* rhombohedral lanthanum orthoferrite, at 6 GPa: WC net magnetic moment μ 0.00 μ_B/atom; vs experiment: LaFeO3 (orthorhombic perovskite, Pnma) at ambient pressure: saturation moment per atom 0.0088 μB (single crystal, in a saturating field, weak ferromagnetic moment of canted antiferromagnet, bulk)